Computed values

When interstitial Ag in diamond cubic Si in Fd-3m (in its lowest form at each charge) is calculated with HSE, the variation in defect formation energy with Fermi level at the top of the valence band, charge state +1, isotropic volume change of -1.5% is 135 meV, the variation in defect formation energy with Fermi level at the top of the valence band, charge state +1, isotropic volume change of +1.5% is -129 meV, the change in defect formation energy at -2% biaxial strain in the (001) plane for charge state +1, with the Fermi level at the VBM is 324 meV, the change in defect formation energy at +2% biaxial strain in the (001) plane for charge state +1, with the Fermi level at the VBM is -48 meV, the ΔE^f (q = +1, E_F = E_v, σ ∥ [110], ε = -1%) is 125 meV and the ΔE^f (q = +1, E_F = E_v, σ ∥ [110], ε = +1%) is -13 meV.
When Rh interstitial in a-Ru₇₂B₂₈ (atom relaxed after insertion at the largest voids, unweighted mean over sites) is calculated with PBEsol on r²SCAN geometries (remark: not checked against measurements; a learned potential made the glass), the solution energy referenced to bulk Rh is 0.78 eV.
We ran transition-state theory with Eckart tunneling on PBE0-D3(BJ)//ωB97X-D3(BJ) on the gas-phase reaction Ru(EtCp)2 + C6H5OH → Ru(OC6H5)(EtCp) + EtCpH (second reactant: a molecular model of a phenolic hydroxyl; surface modeled: an oxidised carbon mask, or a resist; EtCpH: 1-ethylcyclopentadiene) (remark: not checked against measurements) and found that its log₁₀ of the rate coefficient in cm³ molecule⁻¹ s⁻¹ at 100 °C in the high-pressure limit is -40.4, its log₁₀ of the rate coefficient in cm³ molecule⁻¹ s⁻¹ at 200 °C in the high-pressure limit is -35.0, its log₁₀ of the rate coefficient in cm³ molecule⁻¹ s⁻¹ at 300 °C in the high-pressure limit is -31.6 and its log₁₀ of the rate coefficient in cm³ molecule⁻¹ s⁻¹ at 400 °C in the high-pressure limit is -29.2.
When BaPd2Bi2 in P21/m (r2SCAN structure, axes b < a < c) is calculated with r²SCAN + Boltzmann transport with a constant mean free path (remark: this method missed its lab check; without dispersion, so weakly bound layers or chains may lie too far apart; the bands' parts of the mean Hall coefficient nearly cancel, so unequal scattering could change even its sign; so anisotropic that a polycrystal's value can lie far from the mean), the effective carrier density derived from the magnitude of the averaged Hall coefficient at 295 K is 8.14 ×10²² cm⁻³ and the Hall mobility μ_H at 295 K per nanometer of mean free path is 0.410 cm²/(V s).